Simulation summary

CoSi₂ in #225, Ni impurity, chemical-potential range limited by precipitation of the pure elements or by vacancies forming spontaneously, without other compounds as competing phases; RPBE on r²SCAN geometries (remark: the same calculation in r2SCAN missed its lab check; this route is in doubt); equilibrium activation energy of diffusion by Co vacancies, from its most stable site (Co-rich) 5.09 eV; equilibrium activation energy of diffusion by Si vacancies, from its most stable site (Co-rich) 3.69 eV; equilibrium activation energy of diffusion by Co vacancies, from its most stable site (Si-rich) 3.22 eV; equilibrium activation energy of diffusion by Si vacancies, from its most stable site (Si-rich) 5.54 eV